Q: What does LC-ωPBE-D3(BJ)/SMD//B3LYP-D4 give for the aqueous oxidation of the Si-Si bond of SiH2(OH)-Si(SiH3)3 (a cluster model of silicon) by HO2⁻ (3 further explicit waters, etchant at 1 mol/L, multistep oxidation) (remark: this method missed its lab check; the change with temperature is unreliable)?
A: The log10 of the Eyring rate per bond in s⁻¹ (80 °C, 1 mol/L of etchant) is 5.2.

Q: What does CCSD(T)//PBE0-D3(BJ) give for the gas-phase reaction Ti(C5Me5)F3 → Ti(C5Me5)F2 + F?
A: The bond dissociation enthalpy at 298 K is 539.8 kJ/mol.

Q: What does DFT-r2SCAN give for slip by 1/2[1-10] on (111) in TiAl (P4/mmm) (under 2% tensile biaxial strain in the plane) (remark: not checked against measurements; a lower, probably false magnetic state was set aside; the true top may lie between two points)?
A: The unstable stacking fault energy (also relaxed sideways) is 561 mJ/m² and the fraction of the slip at the energy's maximum (also relaxed sideways) is 0.68.

Task: estimate the ωB97M-V without VV10//ωB97X-D3(BJ) result for gaseous FeCpCl(CO)2 (name: dicarbonylchloro(cyclopentadienyl)iron).
Answer: dipole moment 5.27 D

Task: estimate the PBEsol on HSE06 geometries result for the vacancy–Hf complex (V_In–Hf_In) in InGaZnO4 (IGZO) (P2/m, monoclinic) (Ga and Zn ordered in rows, charge -1, spin 1/2, on the In site with 6 O at a mean 2.19 Å and the In site with 6 O at a mean 2.19 Å, about C1 symmetry, nucleus: Ga with 5 O at 1.87 to 2.17 Å, 4.8 Å from the atom with the most spin).
Answer: quadrupole coupling eQVzz/h of ⁶⁹Ga 7.28 MHz and net spin on the atom (in its Voronoi cell) 0.000 electrons

Q: What does ωB97M-V//ωB97X-D3(BJ) give for the gas-phase dissociative electron attachment e⁻ + SiCpH → SiCp⁻ (rearranged) + H (remark: not checked against measurements; a ground state's spin is unsure)?
A: The thermochemical threshold energy at 0 K is 2.48 eV.

Task: estimate the transition-state theory on optB88-vdW//r²SCAN+rVV10 result for the reaction O-H* + MoCl5 → O-MoCl4* + HCl at a full inhibitor layer of HCOOH (bound by HCOOH + OH* → CHO2* + H2O; 4.5 per nm²), less one molecule per cell, on OH-terminated amorphous Al2O3 (7.2 OH nm⁻²) (1.11 nm² cell, gas at 10 Pa) (remark: not checked against measurements; one patch of a glass that a learned potential made; the slab has a lower form; with estimated vibrations).
Answer: log10 of the net rate per site in s⁻¹, ignoring competing reactions (250 °C) -6.6, log10 of the net rate per site in s⁻¹, ignoring competing reactions (400 °C) -3.9 and log10 of the net rate per site in s⁻¹, ignoring competing reactions (550 °C) -3.2

Q: What does DFT-r2SCAN give for interstitial P in rutile SnO2 (P42/mnm) (remark: this charge state isn't settled)?
A: The Bader charge of the P atom (defect charge +5) is 3.86 e and the Bader charge of the P atom (defect charge +3) is 2.84 e.